Computed values

Within DFT (PBEsol), Ta_4 cluster adsorbed on bare tetragonal W₂N(001) adopting the β-Mo₂N structure (lowest-energy structure found, unreacted with the surface) (remark: the same calculation in r2SCAN+rVV10 missed its lab check; rests on an intact structure that is metastable against reacting with the surface; the surface is metastable, as it has a lower form) is found to have an energy released per atom when isolated adatoms aggregate into the cluster (positive if exothermic) of 0.74 eV, a detachment energy of one atom to an isolated adatom of 1.49 eV, a formation energy per atom with respect to bulk metal of 0.86 eV, an average binding energy per atom of the supported cluster, free-atom reference (positive = bound) of 8.07 eV and an E_2 + E_2 − EN (adsorbed clusters, N the total number of atoms) of 1.96 eV.